crystal & system & functional & Hirshfeld charge of the Te atom (as an adatom) [e] \\
\hline
clean Si(001)-2×1, with its top layer of Ge & reaction Te (adatom) + Ge (top layer) → Te (top layer) + Ge (adatom) (incorporation of an adatom), simulation cell of area 2.36 nm² & r2SCAN+rVV10 & -0.04 \\